## Be₂ZnHgS₄ in Pm, monoclinic
PBEsol+D3 results
effective mass of electrons: 0.28 m_0

## TaCrGaC in P3̄m1, trigonal, (112̄0) face, t_film = 7.5 Å
HSE06 results
remark: doubtful
WF: 3.88 eV

## Ca₃Sn₂O₇ in Cmc2₁, orthorhombic, N atom occupying an O lattice site (NO) (next to 2 Ca and 2 Sn), 1-in-14 replacement
optB88-vdW results
total magnetic moment per cell: 1 μ_B
maximum spin magnetic moment on a single atom: 0.832 μ_B

## MgCo₂B₂ in I4/mmm, tetragonal, (100) face, t_film = 6.9 Å
r2SCAN results
specific surface energy: 2.67 J/m²

## WGa4 in Im-3m
MS-PBEl results
calculated energy gap between occupied and unoccupied states: 0.000 eV

## MnAuCuAl in F4̄3m, cubic, (110) face, t_film = 6.5 Å
r2SCAN results
remark: doubtful: it includes the strain energy of another functional's geometry
specific surface energy: 1.24 J/m²

## Hf₃GaN₂ in P6₃/mmc, hexagonal, S atom occupying a N lattice site (SN), 1-in-16 replacement
PBEsol results
substitution energy: 2.25 eV

## HfMoCN in P31m, W substituting for Mo (3-fold site), 1 in 9
BEEF-vdW results
electronic density of states near the Fermi level (within about 0.4 eV): 0.426 states/eV per atom

## Mg4La2PtAg in Amm2, (010) surface, 4.4 Å film
r2SCAN+SOC results
remark: doubtful: it includes the strain energy of another functional's geometry
specific surface energy: 0.93 J/m²

## TaV₅Rh₂ in P4̄m2, tetragonal, Mn atom occupying a Ta lattice site (Mn(Ta)), 1-in-4 replacement
PBEsol results
electronic density of states near the Fermi level (within about 0.4 eV): 1.014 states/eV per atom
spin polarization near the Fermi level: 0.43 %
total magnetic moment per cell: 0.954 μ_B
maximum spin magnetic moment on a single atom: 1.255 μ_B

## Co₃Al₄ in R3̄m, rhombohedral, (101̄1) face, t_film = 3.4 Å
PBEsol results
net magnetization: 0.30 μB/atom

## Pt3In in P63/mmc, (0001) surface, 11.5 Å film
OFR2 results
remark: doubtful: it includes the strain energy of another functional's geometry
specific surface energy: 1.48 J/m²

## Mg3AlSc2Cd2 in Immm
r2SCAN results
cell volume per atom: 20.8 Å^3/atom

## ReGaSi in P4/nmm, tetragonal, (110) face, t_film = 4.5 Å
r2SCAN results
specific surface energy: 2.16 J/m²

## Nb2Sn2Te5SSe2 in Cm
rev-vdW-DF2 results
heat of formation: -0.38 eV atom⁻¹

## MgCd₃S₃Se in Cm, monoclinic, (010) face, t_film = 6.2 Å
r2SCAN+rVV10 results
remark: doubtful: it includes the strain energy of another functional's geometry
specific surface energy: 0.61 J/m²